Relaxed structures from a DFT study of a Si vacancy near the interface of SiO2 on Si(001) (model 3)

They can include metastable forms and reference structures, such as a clean host or a free molecule. Learned potentials proposed many of the starting structures, and made any amorphous part.

A periodic cell (H12O138Si265, charge -2), relaxed in HSE06:
415
Lattice="10.8886 10.8886 0 -10.8886 10.8886 0 0.5359 0.1607 30.0152" pbc="T T T"
O -8.066 8.183 0.174
O 2.82 8.183 0.168
O -2.568 2.698 0.273
O -2.56 13.583 0.277
Si 1.667 7.092 0.627
Si 3.941 9.303 0.642
Si -6.471 15.001 0.64
Si 4.408 15.004 0.641
Si 1.67 17.98 0.631
Si -6.95 9.306 0.652
Si -9.597 12.168 0.727
Si 1.292 12.167 0.731
Si -3.424 7.371 0.806
Si -1.731 9.1 0.763
Si -3.632 12.441 0.797
Si 7.249 12.446 0.792
Si -3.423 18.261 0.8
Si -1.734 19.993 0.762
Si -1.457 3.767 0.861
Si -1.45 14.655 0.861
Si 2.836 5.408 1.868
Si 2.837 16.301 1.875
Si -2.566 5.506 2.007
Si -5.304 8.201 1.972
Si 0.097 8.197 1.993
Si 5.584 8.201 1.965
Si -8.068 10.905 1.992
Si 2.828 10.903 1.987
Si -2.563 16.397 1.999
Si 0.095 19.089 1.986
Si -2.577 10.836 2.121
Si 8.302 10.839 2.115
Si -5.213 13.648 2.069
Si 5.669 13.648 2.064
Si 0.051 2.605 2.192
Si 0.06 13.501 2.196
Si 1.498 4.075 3.332
Si -6.66 6.755 3.292
Si 4.23 6.756 3.283
Si -6.664 12.264 3.339
Si 4.228 12.261 3.339
Si 1.503 14.971 3.341
Si -3.918 4.147 3.419
Si -1.167 6.778 3.399
Si -9.435 9.554 3.37
Si -4.039 9.558 3.43
Si 1.461 9.556 3.369
Si 6.846 9.559 3.426
Si -3.909 15.042 3.417
Si -1.169 17.672 3.393
Si 9.633 12.147 3.536
Si -1.245 12.15 3.538
Si 2.858 8.142 4.659
Si -2.604 8.154 4.712
Si -8.031 13.615 4.71
Si 2.867 13.615 4.71
Si -5.328 16.349 4.744
Si -2.606 19.047 4.708
Si 2.85 19.031 4.661
Si -2.601 2.723 4.777
Si 0.171 5.418 4.753
Si -5.335 5.451 4.751
Si 0.153 10.838 4.838
Si -5.356 10.923 4.778
Si 5.535 10.922 4.781
Si -2.594 13.618 4.774
Si 0.168 16.316 4.75
Si 0.141 21.723 4.836
Si -1.206 4.059 6.108
Si -3.959 6.804 6.096
Si 1.527 6.799 6.081
Si -6.715 9.51 6.074
Si -1.252 9.484 6.126
Si 4.183 9.509 6.078
Si -9.387 12.251 6.104
Si -3.974 12.274 6.12
Si 1.516 12.258 6.107
Si 6.917 12.265 6.133
Si -6.678 14.972 6.09
Si -1.204 14.96 6.108
Si 4.211 14.961 6.11
Si -3.955 17.704 6.097
Si 1.514 17.693 6.088
Si -1.259 20.371 6.133
Si -2.589 5.422 7.44
Si -5.336 8.167 7.44
Si -2.588 16.322 7.444
Si 0.137 2.701 7.479
Si 2.865 5.444 7.466
Si 0.136 8.129 7.451
Si 5.563 8.175 7.455
Si -8.052 10.873 7.456
Si -2.604 10.888 7.457
Si 2.85 10.877 7.458
Si 8.285 10.881 7.48
Si -5.326 13.626 7.469
Si 0.146 13.601 7.471
Si 5.571 13.612 7.493
Si 2.846 16.327 7.466
Si 0.125 19.021 7.465
Si 1.507 4.063 8.814
Si -1.221 6.763 8.798
Si 4.224 6.807 8.834
Si -3.985 9.531 8.798
Si 1.479 9.517 8.804
Si 6.914 9.527 8.838
Si -6.692 12.25 8.793
Si -1.233 12.249 8.819
Si 4.215 12.227 8.825
Si 9.656 12.232 8.848
Si -3.946 14.977 8.818
Si 1.49 14.963 8.839
Si 6.959 14.963 8.839
Si -1.23 17.659 8.822
Si 4.2 17.695 8.821
Si 1.466 20.408 8.819
Si -2.607 8.136 10.107
Si -5.347 10.902 10.147
Si 0.138 5.407 10.163
Si 2.842 8.179 10.179
Si 0.122 10.872 10.164
Si 5.554 10.885 10.215
Si -8.018 13.605 10.182
Si -2.6 13.605 10.184
Si 2.87 13.597 10.18
Si 8.309 13.599 10.231
Si -5.299 16.326 10.19
Si 0.11 16.299 10.205
Si 5.577 16.332 10.163
Si -2.611 19.017 10.161
Si 2.828 19.059 10.186
Si 0.135 21.766 10.21
Si -3.961 6.811 11.504
Si 1.503 6.764 11.5
Si -1.276 9.493 11.468
Si -6.726 9.585 11.52
Si 1.511 12.221 11.514
Si -4.015 12.269 11.508
Si -6.642 14.954 11.546
Si 4.246 14.959 11.537
Si 1.481 17.664 11.545
Si -1.26 20.371 11.509
Si -1.174 4.062 11.581
Si 4.203 9.514 11.582
Si -9.347 12.229 11.551
Si 6.899 12.255 11.585
Si -1.264 14.962 11.585
Si -3.948 17.677 11.569
Si 0.062 8.093 12.791
Si -5.323 8.233 12.804
Si -2.692 10.826 12.784
Si 0.248 2.719 12.935
Si -2.614 5.432 12.858
Si 2.919 5.477 12.874
Si 5.54 8.104 12.93
Si 8.246 10.815 12.862
Si 2.841 10.893 12.94
Si 0.153 13.569 12.854
Si 2.906 16.326 12.887
Si 0.063 18.99 12.881
Si -7.968 10.964 12.987
Si -5.355 13.565 12.953
Si 5.558 13.639 12.996
Si -2.648 16.3 12.991
Si 1.451 9.391 14.119
Si -1.285 12.149 14.052
Si 9.657 12.194 14.097
Si 1.457 20.37 14.135
Si -1.348 6.842 14.214
Si 1.55 14.926 14.206
Si 4.274 17.777 14.186
Si 1.607 4.16 14.28
Si 6.884 9.471 14.27
Si -4.072 9.587 14.255
Si 6.975 15.027 14.33
Si -1.273 17.669 14.339
Si 4.338 6.661 14.365
Si 4.188 12.265 14.376
Si -6.835 12.506 14.444
Si -4.037 14.945 14.363
Si 0.057 5.477 15.43
Si 0.006 10.704 15.364
Si 2.839 8.1 15.481
Si 10.946 10.788 15.462
Si -2.529 13.51 15.478
Si 8.406 13.552 15.521
Si 2.825 19.071 15.512
Si -5.133 5.744 15.623
Si -2.698 8.207 15.577
Si -5.381 11.03 15.621
Si 0.206 16.273 15.556
Si 8.152 8.079 15.707
Si 5.571 10.862 15.669
Si 3.024 13.841 15.739
Si -5.492 15.883 16.041
O 1.042 11.74 16.101
Si 3.082 4.003 16.202
O -9.761 11.781 16.218
Si -0.727 3.686 16.7
Si -0.807 14.523 16.708
Si 1.617 6.564 16.759
Si -1.504 9.709 16.849
Si 4.203 15.505 16.834
Si 4.001 9.561 16.87
Si -6.864 9.662 16.851
Si 9.364 9.711 16.882
Si -3.616 12.017 16.927
Si 7.261 12.024 16.885
Si 1.786 17.447 16.854
O 2.632 5.351 17.125
Si 1.005 2.165 17.212
Si 6.734 6.872 17.235
Si -3.986 7.115 17.218
Si 0.789 12.896 17.204
O 2.307 13.485 17.225
O 2.49 2.83 17.259
O -2.548 10.852 17.378
O 8.338 10.894 17.399
O -5.191 14.936 17.427
O 3.002 16.484 17.394
H -7.804 10.514 17.63
H 3.096 10.496 17.595
H -1.14 4.076 18.062
H -1.221 14.925 18.064
O 5.004 14.886 18.112
O 1.035 7.191 18.15
O -0.941 8.953 18.192
O 6.736 12.873 18.182
O 1.064 18.093 18.164
O -0.882 19.907 18.225
Si -5.495 8.546 18.334
O -3.948 12.825 18.321
Si 5.36 8.43 18.361
O 0.272 12.145 18.544
O 0.465 1.491 18.601
Si -4.426 14.334 18.689
Si 6.301 14.279 18.842
O -3.343 4.437 18.876
Si -0.294 7.654 18.912
Si -0.263 18.582 18.927
O -1.35 6.418 18.966
O -1.333 17.366 18.953
Si -2.924 6.003 19.097
O -3.188 15.306 19.127
O 5.976 9.729 19.208
O -4.842 9.806 19.194
Si -2.9 16.92 19.153
O -6.104 7.548 19.507
O 4.694 7.484 19.545
O -5.415 14.233 19.963
Si 0.024 1.307 20.127
Si 0.01 12.14 20.125
O 5.835 13.995 20.35
O 0.163 8.118 20.398
O 9.307 12.041 20.408
O 0.2 19.041 20.412
O -6.181 11.759 20.544
O -1.569 12.086 20.522
Si -5.236 10.458 20.623
O -3.219 6.295 20.688
Si 5.649 10.359 20.662
O -10.195 10.814 20.686
O 0.673 10.775 20.714
O 4.676 11.65 20.697
O 0.662 13.491 20.694
O -3.159 17.332 20.734
O 0.5 2.629 20.896
O 3.112 2.892 21.006
Si -6.245 13.316 20.985
O 3.255 13.813 21.002
Si -6.324 7.743 21.099
Si 4.539 7.664 21.142
Si 4.721 13.192 21.186
Si 0.018 9.426 21.326
O -3.876 10.921 21.348
O 7.038 10.854 21.302
Si 0.063 20.358 21.334
O 1.628 15.85 21.395
O 1.545 4.976 21.463
O 3.018 7.275 21.528
O 4.907 9.199 21.527
O -6.034 9.303 21.455
O -1.572 9.674 21.536
Si 8.59 11.127 21.547
O 3.057 18.17 21.456
O 9.37 9.714 21.595
Si -2.309 11.111 21.59
Si 1.794 14.229 21.56
Si 1.708 3.355 21.654
O 5.509 6.7 22
O -5.347 6.825 21.999
Si -3.895 6.142 22.149
Si -3.864 17.059 22.158
Si 2.352 16.984 22.291
Si 2.301 6.091 22.35
O -5.597 13.492 22.467
O -3.998 4.591 22.623
O -3.859 15.489 22.584
O 0.729 9.173 22.747
O 5.218 13.365 22.722
O 0.791 20.095 22.749
O 8.724 11.84 22.989
O 3.443 5.255 23.131
O -2.111 11.72 23.068
O 1.54 13.728 23.071
O 3.491 16.175 23.111
O 1.541 2.881 23.186
O -3.114 6.938 23.332
Si -4.674 14.382 23.442
O 1.354 17.618 23.385
O -3.179 17.877 23.386
O 1.33 6.728 23.467
Si 6.171 14.368 23.562
H 1.965 14.17 23.81
H 2.021 3.322 23.889
Si 0.654 8.109 23.949
Si 0.677 18.985 23.908
O -0.849 18.655 24.238
O -0.863 7.79 24.32
O -3.708 13.397 24.282
Si 8.105 12.106 24.445
O 7.219 13.458 24.388
Si -2.814 12.067 24.464
Si 3.951 5.094 24.637
O -5.568 15.147 24.561
Si 3.91 15.996 24.646
Si -2.3 7.218 24.698
O 5.283 15.162 24.66
Si -2.283 18.133 24.701
O -3.728 10.804 24.95
O 7.209 10.822 24.921
O 1.381 8.716 25.239
O 1.379 19.534 25.24
O 4.155 6.537 25.316
O 2.699 15.127 25.302
O 4.086 17.431 25.347
O 2.774 4.233 25.357
O -2.149 5.821 25.52
O -1.616 12.367 25.509
O 9.347 12.358 25.452
O -2.127 16.739 25.53
O -2.976 8.349 25.652
O 7.99 8.397 25.672
O 5.47 8.828 25.737
O -5.475 8.829 25.76
Si -4.025 9.549 25.936
Si 6.907 9.576 25.921
H -8.033 10.589 25.897
H 2.884 10.627 25.926
O 0.777 2.695 26.18
O 0.752 13.565 26.16
Si -6.352 7.64 26.444
Si 4.576 7.647 26.414
Si -8.746 9.423 26.429
Si 2.169 9.453 26.435
Si -0.726 2.232 26.61
Si 2.054 3.566 26.637
Si -0.747 13.122 26.63
Si 2.022 14.457 26.606
O -1.53 3.603 26.968
Si -1.905 5.184 26.986
O 3.251 8.365 27.009
O -1.517 14.512 26.986
Si -1.901 16.092 26.995
O -7.67 8.357 27.053
O -7.745 13.498 27.342
O 3.134 13.525 27.31
O -3.965 10.164 27.442
O 6.93 10.204 27.422
O -5.569 15.032 27.416
O 5.324 15.031 27.429
O 1.077 20.824 27.538
O 1.644 4.757 27.636
O -5.493 6.823 27.56
O 5.405 6.829 27.552
O 1.114 9.947 27.565
O 1.614 15.648 27.604
O -0.684 6.007 27.693
O -0.695 16.919 27.722
O -3.27 5.371 27.825
O -0.551 12.045 27.835
O 10.329 12.046 27.82
O -5.497 12.326 27.765
O 5.358 12.33 27.773
O -3.275 16.26 27.82
Si -6.296 13.705 28.02
Si 4.57 13.717 28.018
Si -4.853 16.329 28.105
Si 6.039 16.327 28.113
Si -4.728 11.105 28.517
Si 6.151 11.116 28.508
Si 0.582 5.513 28.583
Si 0.138 10.761 28.568
Si 11.019 10.765 28.554
Si 0.581 16.403 28.584
O -0.952 9.733 29.199
O 9.93 9.749 29.202
O 1.381 6.708 29.318
O -5.783 10.185 29.332
O 5.112 10.173 29.318
O 1.398 17.585 29.318
H -3.172 7.281 29.391
H -3.172 18.174 29.384
O -3.665 11.799 29.507
O 7.209 11.813 29.501
O 0.003 4.452 29.64
O -6.462 14.014 29.598
O 4.391 14.032 29.595
O 0.013 15.333 29.639
O -5.104 16.232 29.708
O 5.79 16.23 29.717
H 2.405 2.398 29.8
O -9.917 11.269 29.831
H 2.388 13.265 29.774
O 0.949 11.259 29.867
